Compound; Case; Method; Remark; Transition-state energy (relative to the free gas and the empty glass) [eV]
borophosphosilicate glass with three B and two P to 14 Si (modelled as Si28B6P4O75); reaction Si-O + H2S → Si-SH + H-O of one molecule with one Si-O bond, lowest found in a search over such bonds; r2SCAN on r2SCAN+rVV10 geometries; "barely checked against measurements; the glass is a bond-switching model; probably about 0.2 eV too low, to judge by coupled cluster on molecules; includes a lasting rearrangement of the glass"; 1.35